First-principles data

Compound; Symmetry; Functional; Remark; Result
Os2MgZn4Ga intermetallic; R-3m, No. 166; PET-OMAD-S (machine-learned potential); -; "elastic stiffness constant C11 232.4 GPa; elastic stiffness constant C12 118.4 GPa; elastic stiffness constant C13 79.82 GPa; elastic stiffness constant C33 273.0 GPa; elastic stiffness constant C44 -5.82 GPa"
Ni4GePt; P-6m2, No. 187; SevenNet-l3i5 (machine-learned potential); -; "elastic stiffness constant C11 199.6 GPa; elastic stiffness constant C12 203.5 GPa; elastic stiffness constant C13 80.98 GPa; elastic stiffness constant C33 302.3 GPa; elastic stiffness constant C44 -8.57 GPa"
HfZrO4 (hafnium zirconium oxide); P-4m2, No. 115; DFT (PBE); -; "elastic stiffness constant C11 350.6 GPa; elastic stiffness constant C12 220.6 GPa; elastic stiffness constant C13 55.05 GPa; elastic stiffness constant C33 264.1 GPa; elastic stiffness constant C44 -2.76 GPa"
ReCuPt4Ga2 intermetallic; R-3m, No. 166; PET-OMat-S (machine-learned potential); -; "elastic stiffness constant C11 237.6 GPa; elastic stiffness constant C12 186.4 GPa; elastic stiffness constant C13 156.3 GPa; elastic stiffness constant C33 212.7 GPa; elastic stiffness constant C44 7.97 GPa"
Co2RuSi (cobalt ruthenium silicide); Fm-3m, No. 225; MACE-MPA-0 (machine-learned potential); doubtful: the cell is unstable against strain in DFT; "elastic stiffness constant C11 160.6 GPa; elastic stiffness constant C12 280.3 GPa; elastic stiffness constant C44 -60.62 GPa"
CdSn3Te4; P-43m; DFT-LDA; doubtful: the cell is unstable against strain in DFT; "elastic stiffness constant C11 33.15 GPa; elastic stiffness constant C12 35.95 GPa; elastic stiffness constant C44 -33.63 GPa"
Rh4Ti3Al; Im-3m; MACE-MPA-0 (machine-learned potential); -; "elastic stiffness constant C11 171.2 GPa; elastic stiffness constant C12 178.9 GPa; elastic stiffness constant C44 64.24 GPa"
Ti3Sn3N8 (titanium tin nitride); P-6, No. 174; PET-OMAD-S (machine-learned potential); -; "elastic stiffness constant C11 137.6 GPa; elastic stiffness constant C12 115.0 GPa; elastic stiffness constant C13 90.74 GPa; elastic stiffness constant C33 248.6 GPa; elastic stiffness constant C44 -19.40 GPa"